Computed values

GaPH4Cl4 in I41/a by r2SCAN+rVV10 -> splitting of the top two valence bands 0.00 eV
Ga3CuRh4 in R-3m by r²SCAN -> shear modulus 87.7 GPa, Young modulus 231 GPa, Poisson's coefficient ν 0.32, density 10.7 g cm⁻³, hydrostatic bulk modulus 213 GPa, universal elastic anisotropy (AU) 0.30
AlPd2Mg in Fm-3m by r²SCAN -> ħω_p 8.15 eV, square root of the mean-square Fermi velocity 10.3 ×10⁵ m/s, ρ·λ 7.76 ×10⁻¹⁶ Ω m²
Ag5PTe4Br2 in Amm2 by r2SCAN+rVV10 -> barycentre of the filled part of the Te 5p band referenced to the valence band edge Ev -2.77 eV, Br 4p PDOS per atom integrated over occupied states 5.6, barycentre of the filled part of the Br 4p band referenced to the valence band edge Ev -3.20 eV
CsTi3O(PO4)(P2O7)2 in Cm by r²SCAN -> mean Cs Bader volume 38.0 Å³, mean Ti Bader volume 6.8 Å³, mean P Bader volume 2.8 Å³, mean O Bader volume 16.1 Å³
Ti3Hf2Sc in P-62m by r²SCAN -> size of the Hf NMR quadrupolar coupling CQ 514 MHz, highest zero-field quadrupole resonance frequency of the Hf nuclei 110 MHz, Ti-site Vzz 2.50 ×10²¹ V/m², EFG asymmetry (Ti) 0.13, size of the Ti NMR quadrupolar coupling CQ 15.0 MHz, highest zero-field quadrupole resonance frequency of the Ti nuclei 3.20 MHz
Ba2CuO2I2 in I4/mmm by r2SCAN+rVV10 -> electron DOS mass mde 1.9 m₀, conduction band effective density of states Nc at 300 K 6.6e+19 cm^-3, energy distance to the next-lowest conduction band with the same spin orientation 3.70 eV, mh 1.1 m₀, density of states effective mass of holes 2.3 m₀, VB effective density of states at 300 K 8.9e+19 cm^-3
MnHg2TlCl8 in P-1 by r2SCAN+U+rVV10 -> enthalpy of formation -0.98 eV per atom
FrTbTe2 in R-3m by HSE06 (remark: 4f levels left out) -> calculated smallest valence-to-conduction band separation at the same k-point 2.36 eV, calculated band-gap energy (incl. SOC) 1.55 eV, calculated SOC-corrected minimum direct gap 2.04 eV
CrKP2Se5S2 in C2 by r2SCAN+rVV10 -> electron DOS mass mde 2.6 m₀, conduction band effective density of states Nc at 300 K 1e+20 cm^-3, energy distance to the next-lowest conduction band with the same spin orientation 0.03 eV, mh 2.0 m₀, density of states effective mass of holes 5.3 m₀, VB effective density of states at 300 K 3.1e+20 cm^-3
InCo2Ho in Pmma by r²SCAN -> In 5p PDOS per atom integrated over occupied states 2.4, normalized first moment of the occupied In 5p projected density of states about EF -2.83 eV
PuTmBaO6 in P-31c by r²SCAN (remark: 4f levels left out) -> energy above the hull (EAH) 65 meV atom⁻¹, density 6.88 g cm⁻³, total magnetic moment without the 4f contribution 1 μB per formula unit